Compound	Symmetry	System	Functional	Remark	Substitution energy E_sub [eV]
Hf4S5Te3	Pm	Sb substituting for Te (site 3 of 3), 1 in 6	rVV10	-	1.44
tetragonal zirconium monosulfide	No. 129	S-site Br (Br_S), substitution level 1/16	vdW-DF-cx	doubtful: it includes the strain energy of another functional's geometry	2.05
tetragonal trigermanium tetranitride	No. 141	Ge-site Au (Au_Ge) (6-fold site), substitution level 1/12	optB88-vdW	doubtful: it includes the strain energy of another functional's geometry	4.05
tetragonal Ti2Ru	No. 139	Ti-site Ta (Ta_Ti), substitution level 1/18	PET-OMAD-S (machine-learned potential)	-	0.14
α-dilithium oxide	-	O-site As (As_O), substitution level 1/16	MACE-MPA-0 (machine-learned potential)	-	6.99
Ca2Rh4Sn3Sb	C222	Ga substituting for Sn (4-fold site), 1 in 9	DFT-r2SCAN	-	-0.34
rhombohedral SbSeCl	No. 166	Sb-site Ge (Ge_Sb), substitution level 1/8	PET-OMat-S+D3(BJ) (machine-learned potential)	-	0.37
monoclinic TiPt4Pd3Si8	No. 6	Pt-site Ga (Ga_Pt) (site 3 of 4), substitution level 1/8	DFT-PBEsol	-	2.12
MgMn2O8	-	Mn-site Re (Re_Mn) in a sheet, substitution level 1/6	DFT-PBEsol	-	-2.24
alpha-ditantalum carbide	No. 164	Ta-site La (La_Ta), substitution level 1/18	MS0	doubtful: it includes the strain energy of another functional's geometry	4.46
tetragonal CoPtZn2	No. 123	Zn-site Ni (Ni_Zn), substitution level 1/16	SevenNet-l3i5 (machine-learned potential)	-	0.73
triclinic iron(III) arsenate	No. 2	Fe-site Mn (Mn_Fe), substitution level 1/10	DFT-HSE06	-	-0.07
beta-indium(II) selenide	-	Se-site Au (Au_Se), substitution level 1/16	DFT (LDA)	doubtful: it includes the strain energy of another functional's geometry	2.10
tetragonal ZrPtIn5	No. 123	Pt-site Pd (Pd_Pt), substitution level 1/4	DFT-PBEsol	-	0.04
Cd2SnO4	Pbam	Cl substituting for O (5-fold site), 1 in 16	optB86b-vdW	doubtful: it includes the strain energy of another functional's geometry	2.22
LTO lanthanum copper oxide	-	O-site F (F_O) (6-fold site), substitution level 1/16	SevenNet-0 (machine-learned potential)	-	-0.80
Ga3Al3N4P2	P-4m2	Se substituting for P, 1 in 8	r²SCAN+D3(BJ)-ATM	-	0.84
rhombohedral BaCuZnAl	No. 160	Al-site Ge (Ge_Al), substitution level 1/8	DFT-r2SCAN	-	-0.08
orthorhombic Pd7SnSb2	No. 69	Sb-site Cd (Cd_Sb), substitution level 1/6	SOGGA	doubtful: it includes the strain energy of another functional's geometry	0.99
orthorhombic zirconium tungstate	No. 31	O-site Se (Se_O) (site 4 of 6), substitution level 1/32	vdW-DF-cx	doubtful: it includes the strain energy of another functional's geometry	2.92
Cu3SbS4	Pmn21	Ti substituting for Sb, 1 in 4	DFT-PBEsol	-	-3.17
tetragonal manganese monoboride	No. 141	Mn-site Ti (Ti_Mn), substitution level 1/16	DFT-r2SCAN	-	-0.36
NaBaScSi2O7	P21/m	H substituting for O (site 1 of 5), 1 in 14	r²SCAN+D3(BJ)-ATM	-	7.09
Mo3Ir	Pm-3n	In substituting for Ir, 1 in 8	DFT-PBEsol	-	1.16
TiPd12Sn3	P4/mmm	Ga substituting for Sn (site 2 of 2), 1 in 6	SOGGA	-	0.24
rhombohedral Pd5Sn	No. 155	Pd-site Au (Au_Pd) (next to 10 Pd and 2 Sn), substitution level 1/20	rMS-RPBEl	doubtful: it includes the strain energy of another functional's geometry	0.07
tetragonal ordered Cd0.25Hg0.75Te	No. 115	Hg-site Zn (Zn_Hg) (site 2 of 2), substitution level 1/12	DFT-PBEsol	-	-0.43
tetragonal MgLa2Cu4Si3	No. 115	Mg-site In (In_Mg), substitution level 1/4	DFT-PBEsol	-	-0.29
orthorhombic Ca2IrNi4Sb3	No. 21	Sb-site Ge (Ge_Sb) (4-fold site), substitution level 1/9	DFT-PBEsol	-	-0.03
half-Heusler LuPtSb	F-43m	As substituting for Sb, 1 in 8	DFT-r2SCAN	-	0.36
monoclinic sodium hexafluorovanadate(III)	No. 14	vanadium-site Hf (Hf_V), substitution level 1/4	DFT-r2SCAN	-	-2.41
B2 nickel monoaluminide	-	Ni-site Sn (Sn_Ni), substitution level 1/16	MACE-MPA-0 (machine-learned potential)	-	3.70